Simulation summary

| crystal | system | functional | remark | result |
|---|---|---|---|---|
| bare (0001) β-Si3N4 | C atom (bonded to 3 H and N; C-N 1.49 Å) of intact adsorbed Hf(NEtMe)4, adsorbed at a surface density of 0.67 × 10¹⁴ per cm² | PBEsol ΔSCF on r2SCAN+rVV10 geometries | not checked against measurements; the surface is metastable, as it has a lower form; partly dissociated, with a bond stretched by over 18% | carbon 1s core-electron binding-energy shift relative to C bonded to 3 H and N in gaseous Hf(NEtMe)4, averaged over 4 such atoms -0.36 eV |
| clean NiSi(010) slab (Miller indices referred to the Pnma cell with b shortest) | C atom (bonded to O and Co) of intact adsorbed CoCp(CO)2, adsorbed at a surface density of 0.89 × 10¹⁴ per cm² | RPBE ΔSCF on r2SCAN+rVV10 geometries | not checked against measurements; the thin slab distorts; the surface is metastable, as it has a lower form; partly dissociated, with a bond stretched by over 18% | C 1s CLS (ref. C bonded to O and Co in gaseous Co(C5H5)(CO)2, work function of the adsorbate-free surface added) -2.30 eV |